Calculated properties

Task: estimate the PET-OMAD-S+D3(BJ) (machine-learned potential) result for HgCd3SeTe3 [Cm] (remark: without LO-TO splitting).
Answer: highest Γ-point phonon frequency 176 1/cm

Q: What does MACE-MPA-0 (machine-learned potential) give for MnNi2Bi3S6 [C2/m] (remark: without LO-TO splitting)?
A: The highest Γ-point phonon frequency is 265 1/cm.